Simulation summary

compound  symmetry  theory  closest atom–atom distance [Å]
InGa4P5  Cm  r2SCAN  2.348
Ga4AlAs5  Cm  r2SCAN  2.451
Y2Sc3N5  C2/m  PBEsol  2.240
Pt3S2Se4  Cm  LDA  2.393